DFT results

formula & symmetry & system & method & energy relative to the unstrained cell [meV/atom] & uniaxial stress, positive in tension [GPa] \\
\hline
orthorhombic TiRuSi (titanium ruthenium silicide) & Pnma, No. 62 & uniaxial [010] strain of -1% & DFT-r2SCAN & 0.697 & -1.452 \\